Computed values

r²SCAN with HSE06 band edges gives a substitutional fluorine impurity at the oxygen site in CaCl2-type platinum dioxide (host decomposition products as atomic reservoirs) (remark: further charges may be stable) a midgap formation energy of 0.77 eV.
DFT (r2SCAN) gives the (001) SnGe$_2$Si surface in I$\bar{4}$2d, tetragonal (outermost layer SnSi, subsurface 2 Ge, from the bulk band edges) an EA of 3.82 eV.